DFT results

Ce₂Fe₁₇N₃ (No. 166) | r²SCAN+SOC | magnetic anisotropy constant: 0.24 MJ/m³ | magnetic anisotropy energy: 0.022 meV per magnetic atom
Nb₂Co₃Rh₃ (No. 47) | r²SCAN+SOC | magnetic anisotropy constant: 0.15 MJ/m³ | magnetic anisotropy energy: 0.033 meV per magnetic atom | magnetic anisotropy field: 0.99 T | magnetic hardness parameter: 1.15 | bound on the energy product: 27 kJ/m³
HfFeAs (No. 62) | r²SCAN+SOC | magnetic anisotropy constant: 2.76 MJ/m³ | magnetic anisotropy energy: 0.80 meV per magnetic atom
YCo₂AsN (No. 63) | r²SCAN+SOC | magnetic anisotropy constant: 0.20 MJ/m³ | magnetic anisotropy energy: 0.043 meV per magnetic atom
MnNi₉Ge₂ (No. 123) | r²SCAN+SOC | magnetic anisotropy constant: -0.017 MJ/m³ | magnetic anisotropy energy: -0.0024 meV per magnetic atom
Pd₁₄CuAu (No. 38) | r²SCAN+SOC | magnetic anisotropy constant: 0.17 MJ/m³ | magnetic anisotropy energy: 0.018 meV per magnetic atom
Rh₅Pt₆Cu (No. 71) | r²SCAN+SOC | magnetic anisotropy constant: 1.77 MJ/m³ | magnetic anisotropy energy: 0.38 meV per magnetic atom | magnetic anisotropy field: 14 T | magnetic hardness parameter: 4.58 | bound on the energy product: 21 kJ/m³
Cr₅As (No. 12) | r²SCAN+SOC | magnetic anisotropy constant: 0.062 MJ/m³ | magnetic anisotropy energy: 0.0065 meV per magnetic atom
FeZnGe (No. 47) | r²SCAN+SOC | magnetic anisotropy constant: 0.20 MJ/m³ | magnetic anisotropy energy: 0.059 meV per magnetic atom
MnCoIrGa (No. 216) | r²SCAN+SOC | magnetic anisotropy constant: -0.094 MJ/m³ | magnetic anisotropy energy: -0.015 meV per magnetic atom
CoPt₅Bi (No. 123) | r²SCAN+SOC | magnetic anisotropy constant: -1.13 MJ/m³ | magnetic anisotropy energy: -0.85 meV per magnetic atom
LaCo5Zn7 (Imm2) | r²SCAN+SOC | magnetic anisotropy constant: 0.77 MJ/m³ | magnetic anisotropy energy: 0.18 meV per magnetic atom | magnetic anisotropy field: 4.3 T | magnetic hardness parameter: 2.18 | bound on the energy product: 40 kJ/m³
MoCoIr₂ (No. 63) | r²SCAN+SOC | magnetic anisotropy constant: 1.22 MJ/m³ | magnetic anisotropy energy: 0.41 meV per magnetic atom
HfNiPd6 (P4/mmm) | r²SCAN+SOC | magnetic anisotropy constant: -0.11 MJ/m³ | magnetic anisotropy energy: -0.084 meV per magnetic atom
FeRhAu (No. 63) | r²SCAN+SOC | magnetic anisotropy constant: 1.19 MJ/m³ | magnetic anisotropy energy: 0.33 meV per magnetic atom
SrMn(CO₃)₂ (No. 148) | r²SCAN+SOC | magnetic anisotropy constant: 0.0073 MJ/m³ | magnetic anisotropy energy: 0.0055 meV per magnetic atom
Mo2MnB2 (Immm) | r²SCAN+SOC | magnetic anisotropy constant: 0.11 MJ/m³ | magnetic anisotropy energy: 0.036 meV per magnetic atom | magnetic anisotropy field: 0.55 T | magnetic hardness parameter: 0.75
Fe₂CoNi₈ (No. 12) | r²SCAN+SOC | magnetic anisotropy constant: 0.078 MJ/m³ | magnetic anisotropy energy: 0.0053 meV per magnetic atom | magnetic anisotropy field: 0.15 T | magnetic hardness parameter: 0.23 | bound on the energy product: 140 kJ/m³
Ti₃Fe₈Pt (No. 156) | r²SCAN+SOC | magnetic anisotropy constant: -1.88 MJ/m³ | magnetic anisotropy energy: -0.23 meV per magnetic atom
Zr6FeAg2 (P-62m) | r²SCAN+SOC | magnetic anisotropy constant: -0.030 MJ/m³ | magnetic anisotropy energy: -0.034 meV per magnetic atom
Gd2GeBr2 (P-3m1) | r²SCAN+SOC | magnetic anisotropy constant: 0.0018 MJ/m³ | magnetic anisotropy energy: 0.0008 meV per magnetic atom
GaCrSbO₆ (No. 102) | r²SCAN+SOC | magnetic anisotropy constant: 0.042 MJ/m³ | magnetic anisotropy energy: 0.024 meV per magnetic atom
ScZrFeRh (No. 99) | r²SCAN+SOC | magnetic anisotropy constant: 0.0043 MJ/m³ | magnetic anisotropy energy: 0.0017 meV per magnetic atom
FeNi12Ge3 (P4/mmm) | r²SCAN+SOC | magnetic anisotropy constant: -0.096 MJ/m³ | magnetic anisotropy energy: -0.018 meV per magnetic atom